Simulation summary

PBE+D3(BJ) run on W4SeS7 in Cm, -2.4% biaxial strain in the (100) plane finished: a-axis lattice constant = 25.25 Å, lattice constant b = 3.093 Å, unit cell dimension c = 5.355 Å, crystallographic density Dx = 8.443 g/cm3, mean NN distance = 2.403 Å, d_min(W–first shell) = 2.388 Å
DFT (PBE) run on TaNbRu2 in I4/mmm, at 2.5 GPa finished: dilatation ΔV/V = -0.994 %
DFT (PBE) run on Pb2GeSn in P3m1 finished: crystallographic density Dx = 6.847 g/cm3, mean NN distance = 2.835 Å, a-axis lattice constant = 4.670 Å, unit cell dimension c = 15.55 Å, average distance from the Pb site to its 4 nearest neighbors = 2.904 Å
PET-MAD-S 1.6 (machine-learned potential) run on Y4Ti3SnO14 in R-3m, +4.5% shear strain between [1-100] and [11-20] finished: strain energy Es = 8.301 meV/atom, σ_shear = 4.933 GPa
DFT-LDA run on hexagonal Be3Mg in P-6m2 finished: density of states N(E) averaged over approximately EF ± 0.2 eV = 0.114 states/eV per atom
DFT (PBEsol) run on orthorhombic HfTaSi2 in Cmmm finished: density of states N(E) averaged over approximately EF ± 0.2 eV = 0.487 states/eV per atom
DFT (PBEsol) run on monoclinic MgZn4O5 in C2/m, (001) biaxial strain, ε = -1.5% finished: CBM effective mass = 0.22 m_e
HSE06@PBE run on orthorhombic HfWO5 in Pmma finished: computed minimum direct energy gap = 1.824 eV
r2SCAN meta-GGA run on trigonal La2YAl3O9 in P-3m1, uniaxial [11-20] strain of -0.8% (remark: doubtful) finished: orientationally averaged effective hole mass (harmonic average) = 0.877 m_e
PET-OMat-S (machine-learned potential) run on tetragonal Fe4PtNi3 in P4/mmm (remark: without LO-TO splitting) finished: top zone-centre optical mode = 266 cm^-1
DFT (PBE) run on trigonal Ga3PAs2 in P3m1 finished: a-axis lattice constant = 4.005 Å, unit cell dimension c = 9.815 Å, crystallographic density Dx = 4.750 g/cm3, mean NN distance = 2.434 Å
HSEsol run on rhombohedral InAsNi2O6 in R3 finished: computed energy band gap = 2.52 eV
PBE0@PBE run on W2S3Se, nanosheet (remark: doubtful) finished: ionization energy = 6.30 eV
PBE+rVV10L run on TaCrN2 in P-6 finished: density of states N(E) averaged over approximately EF ± 0.4 eV = 0.497 states/eV per atom, electron spin polarization in an energy window around EF = 62.34 %, highest spin magnetic moment among all atomic sites = 1.583 μB
WC run on cubic CsRbTiCl6 in F-43m (remark: doubtful: it includes the strain energy of another functional's geometry) finished: E_f = -1.89 eV atom⁻¹
PBE+D3(BJ) run on orthorhombic AuO2 in Cmcm, uniaxial [100] strain of -1.6% finished: a-axis lattice constant = 2.993 Å, lattice constant b = 10.87 Å, unit cell dimension c = 5.144 Å, crystallographic density Dx = 9.087 g/cm3, mean NN distance = 1.977 Å, d_min(O–first shell) = 1.976 Å
PBE+D3 run on Mg3ZnS4 in P4/mmm finished: E_f = -1.32 eV atom⁻¹
BLYP run on HfZr2Se6, nanosheet finished: ionization energy = 5.19 eV
PET-MAD-S 1.6 (machine-learned potential) run on monoclinic InGaSb2 in Cm finished: E_f = -0.22 eV atom⁻¹
HSE06@PBE run on orthorhombic InAl5P6 in Pmm2 finished: computed energy band gap = 2.12 eV
DFT (PBEsol) run on LiLu2Pt in Fm-3m, +0.8% uniaxial strain along [001] finished: crystallographic density Dx = 11.66 g/cm3, mean NN distance = 2.945 Å, d_min(Pt–first shell) = 2.945 Å, first-shell Pt bond distance (max.) = 2.945 Å, mean transverse strain ε_trans = -0.249 %
DFT (PBE) run on orthorhombic ScPb2NbO6 in Amm2 finished: a-axis lattice constant = 8.110 Å, lattice constant b = 5.889 Å, unit cell dimension c = 6.023 Å, crystallographic density Dx = 7.484 g/cm3, mean NN distance = 2.043 Å
DFT (PBEsol) run on monoclinic Li3Co2NiO6 in C2/m, (001) biaxial strain, ε = +1.6% finished: magnetic moment = 0.08 μB/atom
DFT (PBEsol) run on SiSn in R3m, -1.5% biaxial strain in the (0001) plane finished: a-axis lattice constant = 4.150 Å, unit cell dimension c = 42.22 Å, crystallographic density Dx = 4.644 g/cm3, mean NN distance = 2.508 Å, d_min(Sn–first shell) = 2.562 Å, first-shell Sn bond distance (max.) = 2.802 Å
BLYP run on cubic Ti3Fe5 in Im-3m finished: density of states N(E) averaged over approximately EF ± 0.2 eV = 0.633 states/eV per atom, electron spin polarization in an energy window around EF = 43.36 %, highest spin magnetic moment among all atomic sites = 2.379 μB
r2SCAN meta-GGA run on trigonal NaAu3Se2 in P-3m1 finished: elastic modulus C11 = 27.15 GPa, elastic modulus C12 = 26.65 GPa, elastic modulus C13 = 14.59 GPa, elastic modulus C33 = 21.91 GPa, elastic modulus C44 = 9.07 GPa
DFT (PBE) run on hexagonal TaWSe4 in P-6m2 finished: density of states N(E) averaged over approximately EF ± 0.2 eV = 0.417 states/eV per atom
PBE+D3(BJ) run on rhombohedral Cd3SSe2 in R3, (0001) biaxial strain, ε = +2% finished: orientationally averaged effective hole mass (harmonic average) = 0.203 m_e
rev-vdW-DF2 run on hexagonal AlB7P8 in P-6m2 finished: computed minimum direct energy gap = 0.695 eV
GFN1-xTB (tight binding) run on monoclinic In8P6AsSb in Cm, sheared by +3.38% between the [001] and [010] axes finished: strain energy Es = -0.894 meV/atom, σ_shear = 0.662 GPa
DFT (PBE) run on rhombohedral Al2PAs in R3m finished: min. optical phonon freq. at Γ (imag. as negative) = 64.20 cm^-1
DFT (PBE) run on monoclinic RuRhCo2 in Cm, (010) biaxial strain, ε = +1% finished: first-shell Co bond distance (max.) = 2.669 Å, strain perpendicular to the (010) plane = -0.737 %